First-principles data

crystal; space group; system; functional; remark; result
HMe-amd adsorbed on Ni(111); -; HMe-amd: N,N'-dimethylacetamidine; rev-vdW-DF2; this method missed its lab check; "chemisorption or physisorption energy (negative if bound) -1.62 eV; formation energy referenced to gas-phase CH4, NH3 and H2 2.92 eV"
reaction Al(CH3)3* → Al(CH3)2* + CH3* on Al-terminated θ-CuAl2(001) precovered with 1.6 dmap per nm²; -; 1.83 nm² cell, dmap: 1-dimethylamino-2-propoxide; RPBE//rev-vdW-DF2; "the layer rearranges into a higher form than its reference, and a lower one may exist; the top lies below the separated reactants or products"; transition-state energy relative to the gas-phase reactant 0.23 eV
gaseous TiClBr2; -; name: dibromochlorotitanium; ωB97M-V//ωB97X-D3(BJ); unsure, as CCSD(T) disagrees; vertical ionization energy 9.27 eV
the reaction IrCl3* + H* → IrCl2* + HCl* on Ir(111); -; -; rev-vdW-DF2; "this method missed its lab check; only an estimate, as no saddle converged"; activation barrier with respect to the separately adsorbed reactants 1.01 eV
clean TiN(100) surface; -; 1-octanethiol adsorbed, 1.78 nm² surface unit cell; transition-state theory on r2SCAN+rVV10; not checked against measurements; "Arrhenius activation energy of molecular desorption at 250 °C 1.45 eV; log10 A (s⁻¹), molecular desorption, 250 °C 19.5; common logarithm of k_des in s⁻¹ for the molecularly adsorbed species leaving intact at 150 °C 2.2; common logarithm of k_des in s⁻¹ for the molecularly adsorbed species leaving intact at 250 °C 5.5; common logarithm of k_des in s⁻¹ for the molecularly adsorbed species leaving intact at 350 °C 7.8; common logarithm of k_des in s⁻¹ for the molecularly adsorbed species leaving intact at 450 °C 9.3"
aqueous conversion of [Co(NH3)2(OH)(H2O)3]⁺ (octahedral, quartet) to [Co(NH3)2(OH)(H2O)]⁺ (tetrahedral, quartet); -; stoichiometry completed with H₂O(l); ωB97M-V/SMD//B3LYP-D4 with 12 explicit outer waters and a learned potential's vibrations; "not checked against measurements; unsure by about 10 kJ/mol"; ΔG°(25 °C) 23.0 kJ mol⁻¹
Al(N(CH3)2)2(Me-amd)(ads) on Al3Sc(111) (Al/Sc termination); -; Me-amd: N,N'-dimethylacetamidinate; r2SCAN+rVV10//rev-vdW-DF2; the same calculation in rev-vdW-DF2 missed its lab check; "chemisorption or physisorption energy (negative if bound) -1.92 eV; energy of formation from Al(s), CH4(g), NH3(g) and H2(g) 5.84 eV"
IrAl; Pm-3m; randomly placed interstitial H atoms, 11.8 per 100 lattice sites; GGA-PBEsol; "a cell changed shape, which a film might not allow; not fully relaxed"; "root-mean-square displacement of atoms from their ideal lattice positions 0.14 angstrom; largest principal strain against the perfect crystal at equal volume (in any cell, uncertain by up to 2 points) 7.1 %; average CN (interstitial–Al) 2.7; average CN (interstitial–Ir) 2"
near-interfacial V_O in an amorphous HfO2/InGaZnO4 bilayer, both layers amorphous; -; mixed Ga/In/Zn coordination (1/2/1), 6.4 Å inside a-InGaZnO4 from interface 1; HSE; "one site in one model; the defect moves or rebonds away from this site"; "integrated spin density in charge state +2 0.00 Bohr magnetons; d_min(Ga-Zn) across the vacancy, q = +2 3.12 angstrom"
Ru (0001), bare; -; "reaction C6H9* + H2 → hexyne + H* at a full inhibitor layer of 3-hexyne (bound by hexyne → C6H9* + ½ H2; 3.2 per nm²), 1.57 nm² periodic slab, gas held at 10 Pa"; transition-state theory on rev-vdW-DF2//r2SCAN+rVV10; "r2SCAN+rVV10 missed its lab check on layers' densities and losses; a barrierless path may exist; a higher saddle may lie on the way; the loss may only thin the layer"; "log10(r_net / s⁻¹) per site at 150 °C, competing reactions neglected -10.3; log10(r_net / s⁻¹) per site at 250 °C, competing reactions neglected -6.5; log10(r_net / s⁻¹) per site at 350 °C, competing reactions neglected -4.0; log10(r_net / s⁻¹) per site at 450 °C, competing reactions neglected -2.3"
a-Si2N2O with NH2, OH and NH surface densities of 1.7, 3.4 and 3.4 nm⁻²; -; "reaction C3H9OSi* + H* → C3H10OSi at a full inhibitor layer of (dimethylamino)trimethylsilane (bound by SiMe3(NMe2) + H* → SiC3H9* + C2H7N; 2.5 per nm²), 1.18 nm² surface unit cell"; rev-vdW-DF2//r2SCAN+rVV10; "r2SCAN+rVV10 missed its lab check on layers' densities and losses; its edge-sharing tetrahedra may be unusually reactive; one patch of a glass that a learned potential made; the slab has a lower form"; energy change of reaction, with the gaseous product released from the surface 3.64 eV
AlHI2(a) → AlI2(a) + H(a) on NiAl(110)-Al/Ni; -; -; rev-vdW-DF2; this method puts whole depositions too far uphill; ΔE_rxn (species adsorbed separately) -0.12 eV
a-In–Ga–Zn–O with cation ratio In:Ga:Zn = 1:3:2; -; "O atom (bonded to 2 Ga and 1 Zn; 2.74 Å from the defect) at interstitial H (charge -1; as H on metal; nearest metals In at 1.8 Å, Zn at 2.0 Å, In at 2.8 Å, Ga at 2.9 Å and Zn at 3.2 Å)"; r²SCAN; "such values missed their lab check; a learned potential made the glass; usually not the lowest form at this charge"; "¹⁷O QCC (C_Q) -5.04 MHz; electric-field-gradient (EFG) asymmetry η 0.73"
zinc-blende Si0.5Ge0.5; -; point defect F_i, ordered alloy, lowest-energy configuration for each charge state; HSE; not checked against measurements; "relaxation volume for q = -1, EF at the VBM 6.1 Å^3; defect relaxation volume in charge state -1 at EF = E_CBM 8.9 Å^3; gradient of formation energy against tensile biaxial strain, (001) plane, charge -1, p-type limit (EF at VBM) -42 meV/%; dE_f/dε for uniaxial stress ∥ [110] (ε > 0 in tension, q = -1, EF = E_VBM, min. over orientations) -29 meV/%; maximum strain derivative of the defect formation energy over orientations, uniaxial tension along [110], charge state -1, Fermi level at the VBM -11 meV/%"
gaseous Sn(iPr-amd)2; -; iPr-amd: N,N'-diisopropylacetamidinato; PBE0-D3(BJ); -; "electric dipole moment 1.83 D; E_HOMO -5.48 eV; theoretical E_LUMO − E_HOMO 5.20 eV; E_ZPVE 1283.8 kJ mol⁻¹; S⦵(298 K) 734 J/(mol K); strongest IR band position (harmonic) 1596 cm-1"
antifluorite dirhodium phosphide; -; -; RPBE; not checked against measurements; "Sharvin conductance per unit area through the (001) plane 0.780 ×10¹⁵ S/m²; Sharvin conductance per unit area through the (110) plane 0.750 ×10¹⁵ S/m²; Sharvin conductance per unit area through the (111) plane 0.761 ×10¹⁵ S/m²; ⟨G/A⟩ in the ballistic limit, averaged over all plane normals 0.761 ×10¹⁵ S/m²"
clean RuAl(110) surface; -; "C atom (in C10H9Ru; bonded to H and 2 C, and to 2 Ru of the surface) of reacted RuCp2 (split into C10H9Ru (on Al and Ru) and H (on Ru)), at a coverage of 1.00/nm²"; RPBE ΔSCF on r2SCAN+rVV10 geometries; "its lab check passed, but had no case like this; other products may be lower"; Fermi-referenced C 1s XPS binding energy calibrated to a single measured peak 284.70 eV
slab of Si(111) in which every first-layer atom is bonded to one CH3; -; etch step (*Si)3Si(CH3) + HCl(g) → (*Si)2SiCl(CH3) + *SiH (HCl breaking the Si-Si back bond), 1.15 nm² supercell; r2SCAN+rVV10; its k-points omit Γ, so the gap may be too wide; "theoretical HOMO–LUMO gap of the thin slab before the step, including surface states 1.38 eV; theoretical transition-state bandgap of the thin slab with surface states 1.41 eV; theoretical bandgap of the thin slab with surface states in the adsorbed-product configuration 1.45 eV"
the aqueous oxidation of the Si-Si bond of SiH2(OH)-SiF3 (a cluster model of silicon) by HO2⁻; -; 3 further explicit waters, etchant at 1 mol/L, multistep oxidation; ωB97M-V/SMD//B3LYP-D4; this method missed its lab check; "gas-phase electronic energy component of the Gibbs free energy of activation at 25 °C 40.5 kJ mol⁻¹; continuum solvation contribution to the Gibbs energy of activation at 25 °C -3.3 kJ mol⁻¹; contribution of the zero-point energy change to the free energy of activation at 25 °C -2.8 kJ mol⁻¹; thermal enthalpy part of the Gibbs energy barrier at 25 °C -2.1 kJ mol⁻¹; −TΔ‡S (25 °C) 5.1 kJ mol⁻¹"
reactant complex for gas-phase oxidative addition of SiH2Cl2 to Co(CO)3 to give Co(SiH2Cl)Cl(CO)3; -; doublet state; ωB97X-D3(BJ); -; "r_Si–Cl (bond cleaved in the reaction) 2.08 angstrom; Si-Cl Mayer bond order (bond broken by the reaction) 1.09; Co–Si distance (bond formed in the reaction) 2.25 angstrom; Co-Si MBO (bond formed on reaction) 0.77; Co–Cl distance (bond formed in the reaction) 3.51 angstrom; Co-Cl MBO (bond formed on reaction) 0.04"
CH3CH(CH)NC(CH3)N adsorbed on Co(0001); -; -; optB88-vdW//rev-vdW-DF2; the same calculation in rev-vdW-DF2 missed its lab check; formation energy referenced to gas-phase CH4, NH3 and H2 4.53 eV
reaction MoOCl3(g) + SiHCl3(g) → MoO(SiCl3)Cl2(g) + HCl(g); -; -; ωB97M-V//ωB97X-D3(BJ); not checked against measurements; "ΔHr(T = 298 K) 55.0 kJ mol⁻¹; reaction free energy ΔG at 100 °C and 1 bar 66.2 kJ mol⁻¹; reaction free energy ΔG at 200 °C and 1 bar 70.1 kJ mol⁻¹; reaction free energy ΔG at 300 °C and 1 bar 73.9 kJ mol⁻¹; reaction free energy ΔG at 400 °C and 1 bar 77.7 kJ mol⁻¹"
free-standing pristine monolayer InSe; -; in a periodic sheet of 64 atoms; HSE06-D3(BJ) on r2SCAN+rVV10 geometries; -; theoretical gap between the filled and empty levels at Γ 2.51 eV
He + F system (two neutral atoms in free space); -; lowest electronic state found, head-on collision, vs. center-of-mass energy; scalar-relativistic Hartree-Fock; not checked against measurements; "minimum interatomic separation R_min in a collision at 1 eV 1.472 angstrom; minimum interatomic separation R_min in a collision at 3 eV 1.198 angstrom; minimum interatomic separation R_min in a collision at 10 eV 0.878 angstrom; minimum interatomic separation R_min in a collision at 30 eV 0.566 angstrom; minimum interatomic separation R_min in a collision at 100 eV 0.3816 angstrom; minimum interatomic separation R_min in a collision at 300 eV 0.2486 angstrom"
Si(NH2)(OH)2-NHSiH3 + H2O reaction in aqueous solution (Si–N cleavage, silicon nitride cluster model); -; +3 explicit H2O, pure H2O, associative; DLPNO-CCSD(T)/CBS//B3LYP-D4 plus ωB97M-V/SMD solvation; this method missed its lab check; "relative Gibbs energy of the pre-reactive complex (25 °C, separated reactants as zero) 23.8 kJ mol⁻¹; ΔG(separated reactants → TS1) for Si-O formation with 2 H transfers at 25 °C 62.2 kJ mol⁻¹; Gibbs free energy of the first intermediate (adduct) relative to the separated reactants at 25 °C -7.9 kJ mol⁻¹; G_rel of the 2nd TS (H transfer, 25 °C, reference: reactants at infinite separation) 40.9 kJ mol⁻¹; ΔG(IM2) relative to isolated reactants (adduct, T = 25 °C) 39.8 kJ mol⁻¹; Int3 adduct free energy vs. free reactants (25 °C) 21.8 kJ mol⁻¹"
a single Ru adatom on Cu(100) with Ge in a quarter of its top layer; -; -; transition-state theory on RPBE with r2SCAN+rVV10's prefactor; "not checked against measurements; the adatom is metastable, as it's lower once it enters or rearranges the surface; functionals disagree on its spin; the added element's arrangement is assumed; the prefactor is assumed, and may be tenfold off"; "Γex per path for adatom exchange with a surface atom at 25 °C 1.5e+10 s⁻¹; Γex per path for adatom exchange with a surface atom at 100 °C 4.7e+10 s⁻¹; Γex per path for adatom exchange with a surface atom at 250 °C 1.7e+11 s⁻¹"
LaPd2Al3; P6/mmm, hexagonal; at the r2SCAN equilibrium geometry; r2SCAN + Boltzmann transport with a constant mean free path; not checked against measurements; "orbital magnetoresistance with the field perpendicular to the current (three-axis average, field × mean free path = 100 T nm) 3.6 %; orbital magnetoresistance with the field perpendicular to the current (three-axis average, field × mean free path = 1000 T nm) 67 %; ordinary (orbital) longitudinal magnetoresistance averaged over three axes at a field–mean-free-path product of 100 T nm 1.4 %; ordinary (orbital) longitudinal magnetoresistance averaged over three axes at a field–mean-free-path product of 1000 T nm 20 %"
N + As system (two neutral atoms in free space); -; state: lowest found, energy reference: free atoms; scalar-relativistic LDA; not checked against measurements; "V(r = 0.9 Å) 55.63 eV; V(r = 1 Å) 29.49 eV; V(r = 1.1 Å) 13.27 eV; V(r = 1.2 Å) 3.581 eV; V(r = 1.3 Å) -1.943 eV; V(r = 1.4 Å) -4.868 eV"
elementary step Mo(PF3)6* + * → Mo(PF3)5* + PF3* on Mo(110); -; -; harmonic transition-state theory on RPBE//rev-vdW-DF2; "only an estimate, as no saddle converged; a reactant or product has no intact minimum; further bonds break past the saddle; the reactant is unbound in this method, so this means little"; "log10(kf/s⁻¹) at 200 °C -10.5; log10(kf/s⁻¹) at 300 °C -6.5; log10(kf/s⁻¹) at 400 °C -3.7"
amorphous InGaZnO4 of low density (4.75 g/cm³); -; "Ga atom (bonded to 4 O; 3.96 Å from the defect) at an O vacancy (charge +2; the missing O was bonded to 2 In and 1 Ga; nearest metals In at 1.9 Å, In at 2.5 Å, Ga at 2.7 Å, Ga at 3.4 Å and In at 3.8 Å)"; r²SCAN; "such values missed their lab check; a learned potential made the glass"; "⁷¹Ga quadrupolar coupling constant C_Q 13.2 MHz; electric-field-gradient (EFG) asymmetry η 0.70"
diffusion of the Co vacancy in bulk CoSi2; -; -; r²SCAN; this method missed its lab check; barrier to migration 2.63 eV
5-layer stack of WS2 in AbA BcB CaC AbA CaC stacking; -; stacking written from the bottom layer up, anion sites capitalized; rev-vdW-DF2; not checked against measurements; "fixed lattice constant (a = a_monolayer) 3.170 angstrom; interlayer E_bind (per interface) 22.55 meV/Å^2; ΔV (top vacuum − bottom vacuum) -122.3 mV; vertical 2D polarization (up is positive) -1.083 pC/m"